Simulation summary

## surface reaction SiH$_2$I$_2$* → SiH$_2$I* + I* on CoSi (100), Co/Si-terminated, carrying 5.1 I per nm² beforehand, 1.17 nm² cell
optB88-vdW//rev-vdW-DF2 results
remark: not checked against measurements; it may split as it lands; the layer rearranges into a higher form than its reference, and a lower one may exist; the search may have missed a lower arrangement of the layer
Δ$_r$E for separately adsorbed species: 1.17 eV

## MgF$_2$ (110), ligand transfer F* + SiBr4 → Br* + SiFBr3, which hands Br to a top Mg atom (originally bonded to 5 F), 1.58 nm² cell
RPBE//r²SCAN+rVV10 results
remark: not checked against measurements; the ligand ends on another atom
ΔE$_r$ from isolated reactants to desorbed products: 0.16 eV
E$_{des}$ of the gaseous product: -0.66 eV

## adsorbed CH$_3$CHCH$_2$ → adsorbed CH$_3$CHCH + adsorbed H on η2-CuAl(001) with Al/Cu termination, lattice axes labelled so that b < c < a
r²SCAN+rVV10//rev-vdW-DF2 results
remark: not checked against measurements
Δ$_r$E for separately adsorbed species: 0.74 eV

## reaction MoO(acac)2* → Mo(acac)2* + O* on Mo(111), acac: acetylacetonate
rev-vdW-DF2 results
remark: this method puts whole depositions too far uphill
Δ$_r$E for separately adsorbed species: -0.01 eV

## O$_2$* → 2O* step on Ru(10-15) precovered with 2,3-dimethylbutadiene (dmbd) at 1.2 per nm², 1.69 nm² cell, dmbd: 2,3-dimethylbutadiene
optB88-vdW//rev-vdW-DF2 results
remark: not checked against measurements; an adsorbed state may be short-lived; it may split as it lands
Δ$_r$E for separately adsorbed species: -3.66 eV

## the reaction Ta(CH3)2Cl2* → Ta(CH3)Cl2* + CH3* on N-terminated ε-TaN(10-11)
RPBE//rev-vdW-DF2 results
remark: this method puts whole depositions too far uphill
Δ$_r$E for separately adsorbed species: -0.92 eV

## otherwise clean Si$_{0.5}$Ge$_{0.5}$(001)-2×1 with its in-plane lattice constant fixed to that of Si (strain −2.0%), reaction GaCH3* → Ga* + CH3* (decomposition of an adsorbed fragment; the group's CH3 moves to a surface Ge atom that is two bonds from its site) bridging the two atoms of one dimer (Si and Si), 2.36 nm² cell
rev-vdW-DF2//r²SCAN+rVV10 results
remark: not checked against measurements; one random arrangement of the alloy; the initial surface has a lower form; the surface rearranged as it relaxed
reaction energy: -0.94 eV
ΔE$_{rxn}$, product at the best site found: -1.27 eV

## α-AlF$_3$(01-12) at the pentacoordinated surface site, ligand transfer F* + SiCl(CH3)3 → Cl* + SiF(CH3)3, which hands Cl to a top Al atom (originally bonded to 5 F), 1.92 nm² cell
rev-vdW-DF2//r²SCAN+rVV10 results
remark: not checked against measurements; the ligand ends on another atom
energy of the separated products relative to the most strongly bound state found: 1.60 eV

## reaction Si2H6* → 2 SiH3* on Si-terminated CoSi2(111) precovered with 2.7 (Cp) per nm², 1.49 nm² cell
RPBE//rev-vdW-DF2 results
remark: not checked against measurements; the search may have missed a lower arrangement of the layer
Δ$_r$E for separately adsorbed species: -0.53 eV

## 5-fold site on the ScF$_3$(100) surface, ligand transfer F* + Sn(acac)2 → acac* + SnF(acac), which hands acac to a top Sc atom (originally bonded to 5 F), 1.62 nm² cell
HSE06-D3(BJ)//r²SCAN+rVV10 results
remark: not checked against measurements; the product has a lower form
ΔE$_r$ from isolated reactants to desorbed products: 0.33 eV
E$_{des}$ of the gaseous product: 2.15 eV

## reaction Pt(CH3)3(Cp)* → Pt(CH3)2(Cp)* + CH3* on Pt(111)
RPBE//rev-vdW-DF2 results
remark: this method puts whole depositions too far uphill; an adsorbate's ring lies on the surface, and has nearly left its metal
Δ$_r$E for separately adsorbed species: -1.43 eV

## CH$_3$CCH(ads) → CH$_2$CCH(ads) + H(ads) on Al-terminated NiAl(100)
optB88-vdW//rev-vdW-DF2 results
remark: not checked against measurements
Δ$_r$E for separately adsorbed species: -0.27 eV